Computed values

[HSE06 hybrid DFT] EuPdTeO6 in #149: calculated least direct gap = 0.57 eV
[r2SCAN meta-GGA] Y2AuAl2 in #12: states at the Fermi level per eV per atom of its element (Y 4d) = 0.76, states at the Fermi level per eV per atom of its element (Au 5d) = 0.084, states at the Fermi level per eV per atom of its element (Al 3p) = 0.34
[r²SCAN+rVV10] YFe in #194: mean Bader basin volume (Y) = 25.0 Å³, mean Bader basin volume (Fe) = 20.8 Å³
[r2SCAN meta-GGA] La2AgSn in #123: electrons per atom (filled shells, Sn 5s) = 1.4, band centre from the Fermi level (filled shells, Sn 5s) = -7.09 eV, electrons per atom (filled shells, Sn 5p) = 2.9, band centre from the Fermi level (filled shells, Sn 5p) = -1.66 eV